Computed values

| compound | functional | ρ_max/ρ_min over directions (r2SCAN, SOC-corrected where applicable) |
|---|---|---|
| AuCu3-type YbIn3 | the Boltzmann equation for a metal (on r2SCAN's electron-phonon coupling, with PBEsol's spin-orbit correction) | 1.00 |